D019 PtCo3
functional: r2SCAN
total magnetic moment per atom: 1.51 μB per atom

ZnCN2 [P42/mmc]
functional: MPB, on r2SCAN with the gap of HSE06
minimum center-to-center spacing of two waveguides at a wavelength of 1310 nm: 3123 nm

BaSi7P10 [P1, no. 1]
functional: r2SCAN+rVV10
bulk elastic modulus: 62 GPa

palladium silver sulfide (PdAg2S) [Cmcm, no. 63]
functional: r2SCAN
modulus of rigidity (G): 15 GPa
elastic modulus: 43 GPa

In2CuAsTe2 [I-4m2, no. 119]
functional: Boltzmann equation in r2SCAN+rVV10
proportion of κ_L due to wave-like phonon tunnelling at 300 K (Boltzmann equation, r2SCAN): 0.89 %
ratio of largest to smallest principal lattice thermal conductivity at 300 K from the phonon Boltzmann equation at the r²SCAN level: 1.48
lattice thermal conductivity along the least conductive direction at 300 K (BTE, r2SCAN): 6.61 W/m-K
r2SCAN Boltzmann-equation mean phonon linewidth relative to frequency at 300 K: 1.36 %
average κ_L at 300 K (BTE, r2SCAN): 8.74 W/m-K
orientationally averaged lattice contribution to the thermal conductivity for a crystallite size of 20 nm at 300 K (vdW-corrected r2SCAN): 2.09 W/m-K

ZrMoN2 [Pnma]
functional: Boltzmann equation in the hybrid HSE06
coherence fraction κ_C/κ_L at 300 K (HSE06, BTE): 4.17 %
mean relative phonon linewidth at 300 K (BTE, HSE06): 2.74 %

Ag6Cd intermetallic [R-3, no. 148]
functional: r2SCAN
average volume per atom: 17.8 Å^3/atom

TaAl3Sr3Si2O14 [P321, no. 150], (11-21) slab
functional: r2SCAN
γ_surf: 1.29 J m⁻²

FeAl5 intermetallic [I4/mcm, no. 140]
functional: r2SCAN+DMFT at 600 K with a fixed double counting
resistivity change with the assumed scattering rate scaled by 0.1: 81 %

C40 NbSi2
functional: isotropic Eliashberg theory in r2SCAN
superconducting critical temperature T_c (isotropic Migdal–Eliashberg, r2SCAN): 0.2 K
measured: superconducting temperature 0.13 K

barium magnesium silicide (Ba2Mg3Si4) [C2/m, no. 12]
functional: r2SCAN
modulus of rigidity (G): 42 GPa
elastic modulus: 100 GPa

TiNb4Mo3 intermetallic [R-3m, no. 166], (01-15) slab
functional: PBEsol
γ_surf: 2.79 J m⁻²